formula	case	theory	remark	thermodynamic charge transition level ε(0/-1) referenced to the ZnO valence band maximum [eV]	depth of the (0/-1) level below the ZnO conduction band minimum [eV]	(0/-1) charge transition level above the VBM of amorphous Al2O3 [eV]	E_c − E(0/-1), amorphous Al2O3 [eV]
interstitial H near the interface of amorphous Al2O3 on ZnO(11-20)	d = 2.7 Å from interface 1 into a-Al2O3, bonding: 1 O (q = +1), 2 Al (q = -1)	HSE06 hybrid DFT	one site in one model; a metastable level; not converged with the cell's size; this method missed its lab check	1.21	1.31	1.12	4.32